Simulation summary

formula  case  functional  Ca-L bond length in the reactant (L = leaving ligand, bound through N) [Å]  total Wiberg-Mayer bond order to the dissociating ligand  total Bader charge of the departing ligand in the reactant complex [e]  electronic bond dissociation energy without fragment relaxation [kJ/mol]
gas-phase reaction Ca(nacnac)2 → Ca(nacnac) + nacnac  nacnac: N,N'-dimethyl-2,4-pentanediiminato  PBE0-D3(BJ)  2.319  0.36  -0.79  461